[r2SCAN+SOC] CaPb3Ge2O8 [#5], +0.5% uniaxial strain along [010]: electron band mass = 1.24 m0
[rVV10] C2N2Te3 [#62], +3.6% biaxial strain in the (100) plane, other dimensions held: electron band mass = 0.67 m0